Simulation summary

We ran RPBE//rev-vdW-DF2 on the reaction Co(CH2CHCH2)(CO)3* + H* → Co(CO)3* + CH3CHCH2* on the Co/Si-terminated CoSi2(110) surface (remark: this method puts whole depositions too far uphill; an adsorbed state has a lower form, perhaps behind a barrier) and found that its reaction energy E_rxn, non-interacting separate adsorbates is -2.69 eV.
When Hf(NH3)F* → Hf(NH3)* + F* on Hf/N-terminated HfN(100) is calculated with r2SCAN+rVV10//rev-vdW-DF2 (remark: this method puts whole depositions too far uphill), the reaction energy E_rxn, non-interacting separate adsorbates is 0.46 eV.
When SiBr2I2* → SiBr2I* + I* on the Mo/Si-terminated (110) surface of tetragonal MoSi2 is calculated with optB88-vdW//rev-vdW-DF2 (remark: not checked against measurements), the reaction energy E_rxn, non-interacting separate adsorbates is -0.66 eV.
When HCHO(ads) → CH2(ads) + O(ads) on Mo(110) at a C6H6 precoverage of 1.7 nm⁻² (1.75 nm² cell) is calculated with RPBE//rev-vdW-DF2 (remark: not checked against measurements), the reaction energy E_rxn, non-interacting separate adsorbates is -1.54 eV.
We ran rev-vdW-DF2//r2SCAN+rVV10 on the reaction O-SiMe2(NMe2)* + O → O-SiOMe(NMe2)* + Me (ligand's substitution by a radical; following O-H* + SiMe2(NMe2)2 → O-SiMe2(NMe2)* + HNMe2; the grafted Si is bonded to one O of the surface) on α-cristobalite SiO2(101) with 4.9 single silanols per nm² (1.63 nm² cell) (remark: not checked against measurements) and found that its ΔE_rxn (separated reactants → separated products) is -2.28 eV.
When the etch step (*Ge)2(*GeF)GeF + Br(g) → (*Ge)2GeBrF + *GeF• (Br• breaking the Ge-Ge dimer bond) on Ge(100)-(2×1), with one F on each dimer atom (1.28 nm² cell) is calculated with rev-vdW-DF2//r2SCAN+rVV10 (remark: not checked against measurements; without the halogen atom's spin-orbit coupling), the energy of the product relative to the separated reactants is -2.12 eV.
When the dissociation step *CHCO → *CH + *CO on the (100) facet of Ir is calculated with rev-vdW-DF2 (remark: not checked against measurements), the reaction energy E_rxn, non-interacting separate adsorbates is -1.29 eV.
We ran rev-vdW-DF2 on the surface reaction Al(CH3)2Cl(ads) + RuCl2(CO)3(ads) → Al(CH3)2Cl2(ads) + RuCl(CO)3(ads) on Al/Ru-terminated RuAl(110) (remark: this method puts whole depositions too far uphill; a bond is so stretched that an adsorbate may be little more than its pieces) and found that its reaction energy E_rxn, non-interacting separate adsorbates is -0.46 eV.
When the reaction Al(CH3)3* → Al(CH3)2* + CH3* on Al/Ni-terminated NiAl(110) precovered with 2.4 dmap per nm² (1.64 nm² cell, dmap: 1-dimethylamino-2-propoxide) is calculated with RPBE//rev-vdW-DF2 (remark: this method puts whole depositions too far uphill; the layer rearranges into a higher form than its reference, and a lower one may exist; the layer rearranges into a lower form than its reference; the layer has a lower arrangement that the search missed), the reaction energy E_rxn, non-interacting separate adsorbates is 0.03 eV.
We ran RPBE//r2SCAN+rVV10 on the etch step (*Si)2SiI2 + I(g) → (*Si)SiI3 + *Si• (I• breaking the Si-Si back bond; once the site has reacted with 1 HI) on Si(111) capped by a monolayer of H, one on each topmost Si (1.15 nm² cell) (remark: not checked against measurements; the path was followed in a higher electronic state; without the halogen atom's spin-orbit coupling) and found that its energy of the product relative to the separated reactants is -0.08 eV.
We ran PBE0-D3(BJ) on r2SCAN+rVV10 geometries on the reaction Si-O + HBr → Si-Br + H-O of one molecule with one Si-O bond in SiCO glass without hydrogen (carbon content 9 at.%, represented by Si42C10O64) (mean over 3 typical bonds) (remark: the same calculation in r2SCAN+rVV10 missed its lab check on reaction energies; the glass is a bond-switching model; at some sites the attacked bond doesn't fully break) and found that its reaction energy relative to the gas-phase molecule and the pristine glass (negative = exothermic) is 1.12 eV.
We ran optB88-vdW//rev-vdW-DF2 on the elementary step SiIN(C(CH3)(NCH(CH3)2))(CH(CH3)2)(ads) → SiN(C(CH3)(NCH(CH3)2))(CH(CH3)2)(ads) + I(ads) on NiSi(010) with Ni/Si termination, indexed with axes b < a < c (remark: not checked against measurements; the surface itself rearranges) and found that its reaction energy E_rxn, non-interacting separate adsorbates is -0.54 eV.
We ran optB88-vdW//rev-vdW-DF2 on transfer of one Cl atom from adsorbed cyclo[CH(SiCl3)CHCHCHCH] to the surface, giving cyclo[CH(SiCl2)CHCHCHCH]*, on the silicon-terminated (110) facet of Mo5Si3 (remark: not checked against measurements) and found that its reaction energy E_rxn, non-interacting separate adsorbates is -1.27 eV.
When the reaction SiH3CH3* → CH3* + SiH3* on Ru/Si-terminated CsCl-type RuSi(110) precovered with 6.2 CO per nm² (0.97 nm² cell) is calculated with RPBE//rev-vdW-DF2 (remark: not checked against measurements; it may split as it lands; the surface itself rearranges), the reaction energy E_rxn, non-interacting separate adsorbates is 0.33 eV.
When Rh(CH3C(O)CHC(CH2)O)(CO)2* → Rh(CO)2* + CH3C(O)CHC(CH2)O* on Rh(100) is calculated with rev-vdW-DF2 (remark: this method puts whole depositions too far uphill), the reaction energy E_rxn, non-interacting separate adsorbates is -0.14 eV.
We ran RPBE//r2SCAN+rVV10 on the ligand transfer F* + SiCl2(CH3)2 → Cl* + SiFCl(CH3)2, which hands Cl to a top Sc atom (originally bonded to 6 F) on sixfold-coordinated site on ScF3(100) (1.62 nm² cell) (remark: not checked against measurements; other bonds change too) and found that its E(separated products) − E(most strongly bound state found) is 0.57 eV.